When an O atom (bonded to 2 In, 1 Ga and 1 Zn at 1.84 to 2.42 Å) in a-InGaZnO$_{4}$ obtained at a quenching rate of 270 K ps⁻¹ (quenched sample no. 3, free of defects) is calculated with r2SCAN meta-GGA (remark: such values missed their lab check; a learned potential made the glass), the C_Q(¹⁷O) is 5.24 MHz and the asymmetry η$_{Q}$ of the quadrupole coupling tensor is 0.55.